compound & space group & case & functional & remark & result & lab value \\
\hline
RbLiCrO4 & P63 & Pt substituting for Li, 1 in 6 & LDA & doubtful: it includes the strain energy of another functional's geometry & substitutional energy 5.4 eV & - \\
BaPtZn & P6$_{3}$/mmc, no. 194 & (11$\bar{2}$0) surface, 8.8-Å-thick slab & optPBE-vdW & - & density of electronic states g(E) within roughly 0.2 eV on either side of the Fermi level 0.430 states/eV per atom & - \\
Na$_{2}$SrSnI$_{6}$ & R3, no. 146 & - & HSE06 & - & theoretical largest gap near E$_{F}$ 3.750 eV; theoretical electronic gap between occupied and empty levels 3.750 eV & - \\
LaPt$_{3}$Sn & P2, no. 3 & - & vdW-DF-cx & - & density of electronic states g(E) within roughly 0.4 eV on either side of the Fermi level 0.413 states/eV per atom & - \\
SnPt$_{3}$S$_{8}$ & - & neutral S monovacancy (site 2 of 4) in a sheet, 36-atom supercell & r²SCAN & - & VBM depth below vacuum 6.2 eV & - \\
Nb$_{3}$Au & P4/mmm, no. 123 & Cu-for-Au substitution, 1 out of 8 & HSE06 & doubtful: it includes the strain energy of another functional's geometry & substitutional energy 0.7 eV & - \\
Pt$_{2}$In$_{3}$ & P$\bar{3}$m1, no. 164 & Ag-for-Pt substitution, 5.56% Ag-doped & r²SCAN & - & unit-cell parameter a 4.586 Å; unit cell dimension c 5.554 Å; mean dopant-site bond length (CN = 11) 2.940 Å; volumetric strain based on volume per atom 0.592 % & - \\
ordered Mg$_{0.125}$Zn$_{0.875}$S$_{0.875}$Te$_{0.125}$ & P1, no. 1 & Bi-for-Zn substitution (site 3 of 7), 1 out of 14 & r²SCAN & - & unit-cell parameter a 3.903 Å; lattice parameter b 7.662 Å; unit cell dimension c 12.15 Å; mean dopant-site bond length (CN = 4) 2.855 Å; volumetric strain based on volume per atom 2.866 % & - \\
GeTe & P2$_{1}$2$_{1}$2$_{1}$, no. 19 & sheet, 1 layer thick & LDA & - & VBM depth below vacuum 4.8 eV & - \\
LiMgPdSn & F$\bar{4}$3m, no. 216 & - & r²SCAN & - & density of electronic states g(E) within roughly 0.2 eV on either side of the Fermi level 0.258 states/eV per atom; Fermi velocity averaged over the Fermi surface 10.17 10⁵ m/s & - \\
Ag2Cu3Al & - & (001) film, about 13 Å thick (on the ordered crystal's own axes), with Co for the outermost Ag & PBEsol & - & mean nearest-neighbour distance 2.494 Å; z$_{max}$ − z$_{min}$ of the atomic positions 10.55 Å; first-neighbor distance from a substitutional site to the film's host atoms 2.417 Å & - \\
MoOCl$_{4}$ & I4, no. 79 & - & HSE06+D3(BJ) & - & theoretical largest gap near E$_{F}$ 2.305 eV; theoretical electronic gap between occupied and empty levels 2.305 eV & - \\
rhombohedral Sb$_{2}$Te$_{3}$ & R$\bar{3}$m, no. 166 & Ga-for-Sb substitution, 1 out of 14 & HSE06+D3(BJ) & - & theoretical largest gap near E$_{F}$ 0.590 eV; theoretical electronic gap between occupied and empty levels 0.590 eV & undoped Sb2Te3 (rhombohedral, R-3m): band gap = 0.3 eV \\
SnGe$_{2}$Si$_{4}$ & P1, no. 1 & - & r2SCAN+rVV10 & - & density of electronic states g(E) within roughly 0.4 eV on either side of the Fermi level 0.088 states/eV per atom & - \\
Cs2HgSnTe4 & I-42m & (100) surface, 9.0 Å film & HSE06 & - & E$_{vac}$ − E$_{CBM}$ 3.6 eV & - \\
CsTl2NbTe2Se2 & Fmm2 & - & SOGGA11-X & doubtful: it includes the strain energy of another functional's geometry & energy relative to the composition-weighted average of CsTl$_{2}$NbTe$_{4}$ and CsTl$_{2}$NbSe$_{4}$ in their I$\bar{4}$2m forms -10.43 meV/atom & - \\
Ta$_{3}$V$_{3}$Si$_{2}$ & R32, no. 155 & - & PET-OMat-S (machine-learned potential) & - & polycrystalline shear wave velocity 2.822 km/s; Debye temperature from elastic wave velocities 380.9 K & - \\
CuHfNS & R$\bar{3}$m, no. 166 & (11$\bar{2}$0) surface, 9.0-Å-thick slab & r²SCAN & - & VBM depth below vacuum 5.2 eV & - \\
ordered Ga$_{0.5}$Al$_{0.5}$P & C2, no. 5 & neutral P-on-Ga antisite (site 1 of 4), 32 atoms per supercell, pure elements as reference & PET-OMat-S (machine-learned potential) & - & E$_{f}$ 2.4 eV & - \\
orthorhombic CuGeO$_{3}$ & - & - & TM & - & maximum local spin moment 0.669 μB & - \\
RhCu$_{7}$ & Fm$\bar{3}$m, no. 225 & neutral Rh-on-Cu antisite (next to 12 Cu), Rh-rich limit, 32-atom supercell & PBEsol & - & E$_{f}$ 0.6 eV & - \\
Ba$_{8}$Bi$_{5}$Se & I$\bar{4}$, no. 82 & neutral native Ba interstitial, 28-atom supercell & r²SCAN & - & density of electronic states g(E) within roughly 0.4 eV on either side of the Fermi level 0.021 states/eV per atom & - \\
MnRhCoGa & F$\bar{4}$3m, no. 216 & - & PBEsol & - & Debye temperature from elastic wave velocities 446.6 K & - \\
Mg$_{2}$CrCo$_{3}$S$_{8}$ & R$\bar{3}$m, no. 166 & neutral S-on-Mg antisite, 28 atoms per supercell, pure elements as reference & MS-B86bl & not the ground state; doubtful: it includes the strain energy of another functional's geometry & E$_{f}$ 4.6 eV & - \\
damiaoite (PtIn$_{2}$) & - & Cd-for-In substitution, 1 out of 16 & r²SCAN & - & unit-cell parameter a 6.402 Å; mean dopant-site bond length (CN = 4) 2.808 Å; volumetric strain based on volume per atom -0.067 % & - \\
PtTe$_{2}$ & P$\bar{3}$m1, no. 164 & Be-for-Pt substitution, 1 out of 9 & r²SCAN & - & density of electronic states g(E) within roughly 0.4 eV on either side of the Fermi level 0.335 states/eV per atom & - \\
IrAl$_{3}$ & P6$_{3}$/mmc, no. 194 & Ta-for-Ir substitution, 25% Ta-doped & optB88-vdW & - & density of electronic states g(E) within roughly 0.4 eV on either side of the Fermi level 0.293 states/eV per atom & - \\
KTlCl$_{2}$ & R3m, no. 160 & (11$\bar{2}$0) surface, 4.3-Å-thick slab & mBEEF & doubtful: it includes the strain energy of another functional's geometry & E$_{surf}$ 0.2 J/m^2 & - \\
ordered CdS$_{0.5}$Se$_{0.5}$ & Pmmn, no. 59 & (100) surface, 3.9-Å-thick slab & PBEsol & - & E$_{surf}$ 0.5 J/m^2 & - \\
Pb$_{3}$SnS$_{4}$ & Pm, no. 6 & neutral S monovacancy (site 3 of 4), 32-atom supercell & r2SCAN0 & - & theoretical largest gap near E$_{F}$ 0.862 eV; theoretical electronic gap between occupied and empty levels 0.862 eV & - \\
TiVS$_{4}$ & I4$_{1}$md, no. 109 & - & PBEsol & - & theoretical energy gap 0.0 eV & - \\
scheelite-type SrMoO$_{4}$ & I4$_{1}$/a, no. 88 & Ru-for-Sr substitution, 1 out of 4 & HISS & - & theoretical electronic gap between occupied and empty levels 3.761 eV; net spin magnetic moment per cell 4 μB; maximum local spin moment 3.399 μB & - \\